## cubic rocksalt (B1) Zn<sub>0.67</sub>Mg<sub>0.33</sub>O doped with aluminum on 4.17% of the cation sites, charge-balanced by vacancies on 2.08% of the cation sites, cell and ions relaxed to zero stress, single Zn<sub>29</sub>Mg<sub>16</sub>Al<sub>2</sub>O<sub>48</sub> SQS cell
r²SCAN+rVV10 results
cell volume per cation: 18.83 Å^3

## Ti substituting for Si at the Σ3 (112)[1-10] symmetric tilt grain boundary of fluorite CoSi<sub>2</sub>, boundary loaded with 0.96 solute atoms per nm²
PBEsol + Landauer transport results
remark: the same calculation in r2SCAN missed its lab check on pure metals' clean boundaries; may not be converged
RA_doped − RA_clean: 0.13 fΩ m²
RA: 1.74 fΩ m²
mean electron reflection probability: 58.7 %
Landauer conductance per unit area: 0.3378 ×10¹⁵ S/m²

## additional F atom in a-Ru<sub>72</sub>B<sub>28</sub>, average over simulation cells
r²SCAN on a learned potential's geometries results
remark: a learned potential made the glass
mean jump length along the easiest percolating path: 1.3 Å

## a-SiO<sub>2</sub> with 4.1 surface OH sites per nm², band of the antisymmetric deformation of CH3 bonded to C (mixed with the scissor of CH2 bonded to two C; 2 modes per cell) at the reacting site after the step O-H* + O-Si(nPr)Cl2* → (O)2Si(nPr)Cl* + HCl (earlier: Si(nPr)Cl3 binds at O-H and loses Cl as HCl), cell area 1.5 nm²
r²SCAN+rVV10 results
remark: one small patch, and a learned potential made the glass; the product may have lower forms
relative weight of the specified vibration in the band: 79 %

## gas-phase proton-transfer reaction GeH<sub>4</sub> + HN(CH<sub>3</sub>)<sub>2</sub> → GeH<sub>3</sub>N(CH<sub>3</sub>)<sub>2</sub> + H<sub>2</sub>
transition-state theory with Eckart tunneling on CCSD(T)//ωB97X-D3(BJ) results
remark: the same calculation in ωB97M-V missed its lab check on rates; its basis overbinds saddles with such heavy atoms, so the barrier is probably too low
log10 k at 100 °C (high-pressure limit, k in cm³ molecule⁻¹ s⁻¹): -38.4
log10 k at 200 °C (high-pressure limit, k in cm³ molecule⁻¹ s⁻¹): -33.2
log10 k at 300 °C (high-pressure limit, k in cm³ molecule⁻¹ s⁻¹): -29.7
log10 k at 400 °C (high-pressure limit, k in cm³ molecule⁻¹ s⁻¹): -27.1

## non-crystalline In–Ga–Zn oxide with [In]:[Ga]:[Zn] = 1:1:2, O atom (bonded to 2 In and 2 Zn; 2.05 Å from the defect) at an O vacancy (charge +2; the missing O was bonded to 4 Zn; nearest metals Zn at 1.9 Å, Zn at 2.2 Å, Zn at 2.4 Å, Zn at 2.7 Å and Zn at 2.9 Å)
r2SCAN meta-GGA results
remark: such values missed their lab check; a learned potential made the glass
nuclear quadrupole coupling constant C_Q of ¹⁷O: 1.51 MHz
quadrupole asymmetry parameter η: 0.55

## interstitial H near the interface of nitrided SiO2 on Si(110), 5.1 Å from interface 2 in a-SiO<sub>2</sub>, bonded to 1 O for q = +1 and to 1 Si for q = -1
TASK results
remark: one site in one model; its depth differs with its charge; the same calculation in HSE06 missed its lab check
thermodynamic transition level ε(+1/-1) relative to the Si valence band maximum: 0.33 eV

## bare Cu(111) facet, reaction MoF6 → MoF5* + F* (dissociative adsorption), 0.88 nm² surface cell
RPBE//r²SCAN+rVV10 results
remark: not checked against measurements; the path was followed in a higher electronic state
energy of reaction, from isolated reactants to product: 1.54 eV

## initially bare hexagonal La2O3(0001), after replacing 0.8 O per nm² by 2 F each, 1.20 nm² cell
r²SCAN+rVV10 results
vacuum-referenced VBM of the slab's upper half: -5.71 eV
conduction band minimum of the slab's upper half relative to vacuum: -1.41 eV

## IrCl3 + SiCl2 → Ir(SiCl3)Cl2 (insertion, gas phase)
CCSD(T)//ωB97X-D3(BJ) results
remark: the same calculation in ωB97M-V missed its lab check on transition metals' reaction enthalpies; a large T1 diagnostic; strong spin-orbit coupling is left out
enthalpy of reaction at 298 K: -314.0 kJ mol⁻¹

## Ti(CH3)Cl adsorbed on Si/Ti-terminated C54-TiSi2(131) (axes a < b < c)
rev-vdW-DF2 results
nearest surface Si distance from adsorbate Ti: 2.50 Å
shortest adsorbate-surface Ti-Ti bond length: 2.85 Å
nearest surface Ti distance from adsorbate C: 2.30 Å
nearest surface Ti distance from adsorbate Cl: 2.46 Å
r(Ti–C) within the adsorbate: 2.17 Å
longest C-H bond length in the adsorbate: 1.12 Å

## hydroxylated α-Al<sub>2</sub>O<sub>3</sub>(1-102) slab with a terminal OH density of 4.1 nm⁻² and a bridging OH density of 4.1 nm⁻², etch step HBr(g) → Br (on 1 Al) + H (on 1 O) (HBr splitting its H-Br bond, starting over Al and O), 1.22 nm² surface cell
r²SCAN+rVV10 results
remark: not checked against measurements
ΔE<sub>rxn</sub> from isolated reactants to product: -1.78 eV

## non-crystalline In–Ga–Zn oxide with [In]:[Ga]:[Zn] = 3:1:2, In atom (bonded to 6 O; 3.87 Å from the defect) at interstitial H (charge -1; as H on metal; nearest metals Zn at 1.6 Å, Zn at 1.8 Å, Zn at 3.0 Å, Zn at 3.6 Å and Ga at 3.7 Å)
r2SCAN meta-GGA results
remark: such values missed their lab check, which had only other elements; a learned potential made the glass; usually not the lowest form at this charge; includes a lasting rearrangement of the glass
QCC C_Q for In-115: 176 MHz
quadrupole asymmetry parameter η: 0.73

## ordered Hf<sub>0.5</sub>Zr<sub>0.5</sub>O<sub>2</sub> in #7, Al-W pair (AlHf–WHf), polar orthorhombic phase, Hf and Zr in alternate (001) planes, charge -2, spin 3/2, about C1 symmetry, nucleus: Al with 6 O at 1.87 to 2.12 Å, part of the defect, 3.71 Å from the atom with the most spin
PBEsol on HSE06 geometries results
remark: the isotropic part lacks core polarization
²⁷Al Fermi contact coupling A<sub>iso</sub>: 2.15 MHz
²⁷Al dipolar hyperfine coupling b (A<sub>∥</sub> = a<sub>iso</sub> + 2b): 0.44 MHz

## Ti in #194, Cd diffusion by exchange with a vacancy, substitutional on the Ti site, paired with V_Ti
r2SCAN meta-GGA results
remark: not checked against measurements; a structure wasn't relaxed in its final electronic state
activation energy for migration within the (001) plane: 0.67 eV
upper limit on the migration energy for diffusion in all three dimensions: 0.87 eV
peak energy of the highest impurity–vacancy exchange step, measured from the most strongly bound impurity–vacancy pair: 0.67 eV
solute–vacancy binding energy (positive = attractive): 0.19 eV

## O_i near the a-HfO<sub>2</sub>/1L-WSe<sub>2</sub> interface, 0.2 Å into the monolayer WSe2 from interface 1, bonded to 1 Hf + 1 Se at charge 0, bonded to 3 Hf at charge -2
HSE06+D3(BJ) results
remark: one site in one model; this method missed its lab check
183W isotropic hyperfine interaction at the main spin-bearing atom, charge state -1: 109.1 MHz